VRhSb (F-43m), at p = 5 GPa / TM / magnetic moment: 0.33 Bohr magnetons per atom
AlCu (P6/mmm), +2.4% uniaxial strain along [1-100], other dimensions held / EAM (force field) / E_strained − E_unstrained: 4.516 meV atom⁻¹ / uniaxial tensile stress (negative in compression): 3.927 GPa
ZrMo2C (P6_3/mmc) / r²SCAN+SOC / ΔEf: -0.06 eV/atom
Cs3NaAu4 (Pm-3m) / PET-MAD-S 1.6 (machine-learned potential) / ΔEf: -0.15 eV/atom
IrSbP (P2_1/c), +3% biaxial strain parallel to (001) / DFT (r2SCAN) (remark: without LO-TO splitting) / ω_max(Γ): 430 cm^-1
TiNiSi4 (P4/mmm), -0.8% biaxial strain parallel to (100) / hybrid DFT (HSE06) / theoretical energy band gap: 0.00 eV
In2GaAlSb3As (P1), (001)-plane biaxial strain: +2%, cell clamped out of plane / DFT (PBEsol) / E_strained − E_unstrained: 7.582 meV atom⁻¹ / mean biaxial stress (tension positive): 1.980 GPa
BaInSnH (P3m1) / vdW-DF-C09 / ΔEf: -0.59 eV/atom
GaSeBr (P2_1/m), lattice fixed to that of GaSeCl / DFT (LDA) (remark: without LO-TO splitting) / ω_max(Γ): 336 cm^-1
Pt2SSe3 (Cm) / r²SCAN+D3(BJ) / cell parameter a: 12.26 Å / length of lattice vector b: 3.681 Å / length of lattice vector c: 6.374 Å / ρ_calc: 8.907 g cm⁻³ / nearest-neighbor distance averaged over all atoms: 2.456 Å / conventional-cell β: 121.3 degrees
CsKPbF6 (P3m1), -3% biaxial strain parallel to (0001) / DD-RSH-CAM / theoretical Eg^dir: 9.141 eV
ZrVW4 (F-43m), lattice fixed to that of ZrNbW4 / DFT (r2SCAN) / average DOS within approximately ±0.2 eV of the Fermi level: 0.576 states/eV per atom / unscreened plasma energy averaged over polarisation directions: 4.576 eV / directionally averaged resistivity–mean free path product: 13.17 10⁻¹⁶ Ω m²
Ca2ZnO3 (P-3m1) / rigid-ion Morse (force field) / lowest optical phonon frequency at Γ (imaginary shown as negative): 80.19 cm^-1
Cu2HfSe3 (P2_1/m) / DFT (PBEsol) (remark: doubtful: the gap is so narrow that the bands may be inverted) / mh* (harmonic average over directions): 0.319 m0
Ba2AgCu (R3m), -3% biaxial strain parallel to (11-20) / DFT (PBEsol) / average DOS within approximately ±0.2 eV of the Fermi level: 0.668 states/eV per atom / mean magnitude of the group velocity on the Fermi surface: 3.764 10⁵ m/s / E_strained − E_unstrained: 6.822 meV atom⁻¹ / mean biaxial stress (tension positive): -1.021 GPa
TiSnPtSe6 (P312) / r²SCAN+rVV10 / cell parameter a: 6.395 Å / length of lattice vector c: 6.155 Å / ρ_calc: 6.364 g cm⁻³ / nearest-neighbor distance averaged over all atoms: 2.550 Å / distance from tin to the closest atom in its first coordination shell: 2.693 Å / maximum distance from Sn to its first-shell neighbors: 2.693 Å